Simulation summary

According to HSE06 on r²SCAN+rVV10 geometries, a free-standing (201) film of 3 cation layers cut from antipolar orthorhombic (Pbca) HfO2 (indexed on a 10.0 × 5.2 × 5.0 Å cell, bare) (remark: not checked against measurements) has a parent bulk phase energy with the monoclinic (P21/c) bulk set to zero of 57.8 meV per cation. At the r²SCAN+rVV10 level, a slab model of the orthorhombic Pca21 Hf0.5Zr0.5O2 (111) surface (free-standing, 5 cation layers) (polar axis c, Hf and Zr in alternate planes, with 1 HCl taken up on each face per 45 Å² cell) (remark: not checked against measurements) shows a parent bulk phase energy with the monoclinic (P21/c) bulk set to zero of 38.7 meV per cation. According to one-shot HSE06 on r²SCAN+rVV10 orbitals and geometries, a slab model of the orthorhombic Pca21 ZrO2 (001) surface (free-standing, 6 cation layers) (polar axis c, with 1 HCl taken up on each face per 27 Å² cell, faces named by its polarization as cut) (remark: not checked against measurements) has a parent bulk phase energy with the monoclinic (P21/c) bulk set to zero of 62.4 meV per cation.